formula & space group & theory & electron effective mass [electron masses] \\
\hline
YPdF5 & P-1 & r²SCAN & 2.60 \\
barium pyroborate & #14 & r²SCAN & 0.54 \\
Mo3Ni2Cs2O12 & #198 & r²SCAN+U & 37.00 \\
AcLiFr2Cl6 & #225 & r²SCAN+rVV10 & 0.36 \\
cadmium cyanamide & #166 & r²SCAN & 0.69 \\
BaDy2Te4 & Pnma & r²SCAN+rVV10 & 0.43 \\
ordered Rb0.5Li0.5GaCl4 & #148 & r²SCAN+rVV10 & 0.64 \\
C10H10Cu3N4O12 & #14 & r²SCAN+rVV10 & 14.00 \\
PuInNa2I6 & #146 & r²SCAN+rVV10 & 20.00 \\
CoCuTlCl4 & #82 & r²SCAN+U+rVV10 & 17.00 \\
Bi3PbMg5Li3 & #160 & r²SCAN+rVV10 & 0.28 \\
C18H24K2O8S2 & P-1 & r²SCAN+rVV10 & 4.60 \\
LaPuO5 & C2/c & r²SCAN & 3.70 \\
Bi3V16O32 & P1 & r²SCAN+U & 3.30 \\
C9H10ClNO5S & #2 & r²SCAN+rVV10 & 6.90 \\
Al2Mg2Po5 & #164 & r²SCAN+rVV10 & 0.07 \\
C14H12BBrF4O2 & P-1 & r²SCAN+rVV10 & 20.00 \\
LuGaO3 & P63/mmc & r²SCAN & 0.35 \\
NiKRbH6 & #156 & r²SCAN+rVV10 & 1.10 \\
KAsH2 & Pmmn & r²SCAN & 0.47 \\
BaMg(CO3)2 & R-3c & r²SCAN & 1.00 \\
Rb2MnBr3Cl & Ama2 & r²SCAN+U+rVV10 & 0.39 \\
ordered Cs1.5K0.5CdPb & #6 & r²SCAN & 0.76 \\
TbPm2Cs3Se6 & #12 & r²SCAN+rVV10 & 0.48 \\
Bi2CaSe4 & #63 & r²SCAN+rVV10 & 0.22 \\
C12H16N2NiO8 & #2 & r²SCAN+rVV10 & 12.00 \\
PtCs2Se2 & #71 & r²SCAN+rVV10 & 1.10 \\
Cr3KS3 & #176 & r²SCAN & 1.30 \\
YbLiFr2Cl6 & #225 & r²SCAN+rVV10 & 11.00 \\
Na3LiNiSeO6 & C2 & r²SCAN+U & 0.57 \\
AlGaMgF6 & #149 & r²SCAN & 1.10 \\
C4HClN2S2 & #14 & r²SCAN+rVV10 & 2.10 \\